First-principles data

Compound	Symmetry	Functional	Modulus of rigidity (G) [GPa]	Tensile modulus [GPa]
GeMo$_7$Si$_{16}$O$_{48}$	P2, monoclinic	r²SCAN+U	69	174
Ca$_4$ScGaAl$_2$O$_{10}$	P2$_1$/c, monoclinic	GGA-PBEsol	67	171
PdAl$_2$Se$_3$	Cc, monoclinic	r²SCAN	17	46
RhBi$_4$	Fddd, orthorhombic	r²SCAN+rVV10	9	24
In$_2$TeO$_6$	P321, trigonal	r²SCAN+rVV10	68	181
Y$_2$Th$_4$SnSe$_{12}$	P$\bar{3}$1m, trigonal	r²SCAN+rVV10	15	40
Sr4HfIr2TaO12	P-1	r²SCAN	72	191
PbV$_2$O$_6$	C2/m, monoclinic	GGA-PBEsol	26	59
Ta$_8$InTe	I4mm, tetragonal	r²SCAN+rVV10	48	129
Y$_2$GaHf$_3$N$_3$	Cmcm, orthorhombic	r²SCAN	116	281
TaNb$_2$Sn	P4/nmm, tetragonal	r²SCAN	43	118
Co3ZnB2	P6/mmm	r²SCAN	107	277
DyTm$_2$Ru$_2$GaGe$_2$	Cmcm, orthorhombic	r²SCAN	55	141
Hf$_2$V$_3$Re	P6$_3$/mmc, hexagonal	r²SCAN	46.4	129
Ca2Gd4Al7Si3O23N	C2	r²SCAN	104	261
B-V$_2$O$_5$	C2/c, monoclinic	r²SCAN+U	65	169
Hf$_4$Nb$_8$TlSi$_{12}$Sb$_8$Te$_4$	Cmmm, orthorhombic	r²SCAN+rVV10	55	135
Ti2GeSe	Pmma	r²SCAN+rVV10	66	164
α-Rh$_2$O$_3$	-	r²SCAN	112	293
FeRh$_2$Cu	Fm$\bar{3}$m, cubic	r²SCAN	74	200
Zn$_3$MoN$_4$	Pbca, orthorhombic	r²SCAN	58	155
MgAl$_4$As$_4$Te	Cmc2$_1$, orthorhombic	r²SCAN+rVV10	32	84
ZnBeS$_2$	Pmc2$_1$, orthorhombic	r²SCAN+rVV10	48	122
Cs$_2$Th$_2$Se$_5$	Cmc2$_1$, orthorhombic	r²SCAN+rVV10	12	31
Ti$_4$InAlN$_2$	Pmmn, orthorhombic	r²SCAN	113	275
W2O3(BO3)2	R-3c	r²SCAN	29	65
LaNi$_4$Cd	F$\bar{4}$3m, cubic	r²SCAN	49	129
Ti$_2$Ni$_7$	P$\bar{3}$1m, trigonal	r²SCAN	103	267
AlTaO$_4$	I4$_1$/a, tetragonal	r²SCAN	84	227
Be49C17N10	F-43m	r²SCAN	221	491
Fe5Al4	I4/mmm	r²SCAN	62	161
Bi3FeO7	P21	r²SCAN+U+rVV10	52	134